Calculated properties

Within PBEsol, the (100) CrCu8 surface (I4/mmm, No. 139) (film thickness 7.6 Å) is found to have a workfunction of 4.60 eV. Sulfur replacing carbon (SC) in La2Ru2CGe2 (C2/m, No. 12) (1 out of 4) was studied in rev-vdW-DF2, where its N(E) within ~0.4 eV of E_F equals 0.533 states/eV per atom. Within PBEsol, MnCoO4 (Imma, No. 74) is found to have a net spin moment of 0.66 μ_B/atom. Within r²SCAN+rVV10, As substituting for Si in CaCo2SiGe (I4mm) (1 in 5) is found to have a ΔE_sub of -0.18 eV. the (100) K2CdSnS4 surface (I-4, No. 82) (film thickness 7.2 Å) was studied in HISS, where its calculated lowest direct bandgap equals 3.429 eV. Within r2SCAN, tin replacing gallium (SnGa) in In2GaAlN4 (P-42m, No. 111) (1 out of 4) is found to have an a of 4.723 Å, a lattice parameter c of 4.803 Å, an average bond length at the dopant site (4 nearest neighbors) of 2.099 Å and a relative change in volume per atom of 2.481 %. Within DD-RSH-CAM, a neutral missing indium atom (VIn) (site 1 of 3) in Y2Sc2In3N7 (R3m, No. 160) (cell size N_atoms = 42) (remark: doubtful: the moment doesn't fit the electron count, so bands are partly filled on this k-mesh) is found to have a calculated widest DOS gap near the Fermi level E_F of 1.647 eV, a calculated energy gap between occupied and unoccupied states of 0.000 eV, a total spin magnetic moment of the cell of 2.5 μ_B and a largest local spin magnetic moment μ_spin of 0.544 μ_B. NbGeAs (P4/nmm, No. 129) was studied in r²SCAN+D3(BJ), where its N(E) within ~0.4 eV of E_F equals 0.252 states/eV per atom. Within PBEsol, cobalt replacing vanadium (Co_V) in K2VFCl4 (P4/mmm, No. 123) (1 out of 4) is found to have a N(E) within ~0.4 eV of E_F of 0.446 states/eV per atom, a spin polarisation in the vicinity of the Fermi level of 47.67 %, a total spin magnetic moment of the cell of 8.197 μ_B and a largest local spin magnetic moment μ_spin of 2.548 μ_B. Within r²SCAN+SOC, the (110) NbRu2RhAl2 surface (P4mm, No. 99) (film thickness 6.5 Å) is found to have a N(E) within ~0.2 eV of E_F of 0.672 states/eV per atom. Within r2SCAN, the (100) HfNb2Sn surface (P2_1/m, No. 11) (film thickness 12.7 Å) is found to have a mean nearest-neighbour distance of 2.827 Å, a geometric slab thickness excluding atomic radii of 11.40 Å and a minimum nearest-neighbour distance of 2.696 Å. Within PBEsol, a neutral missing tantalum atom (VTa) in TaNbWMo (F-43m, No. 216) (cell size N_atoms = 32) is found to have a N(E) within ~0.4 eV of E_F of 0.753 states/eV per atom. the (100) W8Cr surface (I4/mmm, No. 139) (film thickness 9.4 Å) was studied in HISS, where its calculated band gap equals 0.00 eV. CsRbCd2Sb2 (C2/m, No. 12) was studied in PBEsol, where its a equals 8.329 Å, its unit-cell edge length b equals 4.825 Å, its lattice parameter c equals 11.28 Å, its theoretical density equals 5.033 g/cc, its mean nearest-neighbour distance equals 3.167 Å and its Rb–neighbour distance averaged over the 12 closest atoms equals 3.882 Å. Within r2SCAN, a neutral missing phosphorus atom (VP) (site 6 of 6) in Ga3Al5P8 (Amm2, No. 38) (cell size N_atoms = 32) (remark: doubtful) is found to have a total spin magnetic moment of the cell of 1 μ_B. A neutral hydrogen interstitial defect (H_i) in cubic CsVF3 (cell size N_atoms = 30) was studied in OFR2, where its total spin magnetic moment of the cell equals 0.999 μ_B and its largest local spin magnetic moment μ_spin equals 2.650 μ_B. the (100) TiRu4Ge3 surface (I4/mmm, No. 139) (film thickness 10.6 Å) was studied in BEEF-vdW, where its workfunction equals 4.86 eV. A film with its surfaces parallel to the (110) planes of MnCoPtGa (about 8 Å thick, with iridium in place of the outermost cobalt) was studied in LDA, where its workfunction equals 5.06 eV. A neutral missing oxygen atom (VO) (site 2 of 5) in H4MnPO5F (P-1, No. 2) (cell size N_atoms = 24) was studied in r2SCAN, where its total spin magnetic moment of the cell equals 10 μ_B and its largest local spin magnetic moment μ_spin equals 4.370 μ_B. yttrium oxyselenide (I4/mmm, No. 139) was studied in HSE06, where its calculated band gap equals 2.96 eV. Within OFR2, a neutral Ag-on-Sn antisite (site 1 of 2) in Ag12GaSn3 (P4/mmm) (32-atom cell, from the pure elements) (remark: doubtful: it includes the strain energy of another functional's geometry) is found to have an E_form of 0.11 eV. Iron replacing tantalum (FeTa) in L12 TaCo3 (1 out of 8) was studied in v2-sregTM, where its N(E) within ~0.4 eV of E_F equals 0.914 states/eV per atom, its spin polarisation in the vicinity of the Fermi level equals -42.65 %, its total spin magnetic moment of the cell equals 20.53 μ_B and its largest local spin magnetic moment μ_spin equals 2.850 μ_B. Ca2MgRuO6 (C2/m, No. 12) was studied in BEEF-vdW, where its N(E) within ~0.4 eV of E_F equals 0.336 states/eV per atom, its spin polarisation in the vicinity of the Fermi level equals 76.41 % and its largest local spin magnetic moment μ_spin equals 1.315 μ_B. RuSnSe (P21/c) was studied in PET-OMAD-S (machine-learned potential), where its minimum optical phonon frequency ω_min at the Γ point (imaginary modes negative) equals 70.30 1/cm.